DFT results

O vacancy with added H and F near the interface of monoclinic HfO2(001) on amorphous SiO2, 0.7 Å into the monoclinic HfO2 from interface 1
functional: r2SCAN
remark: one site in one model; shallow levels aren't counted
thermodynamically stable charge state at EF = E_VBM of monoclinic HfO2: 2 e
stable charge with the Fermi level at the CBM of monoclinic HfO2: 0.00 e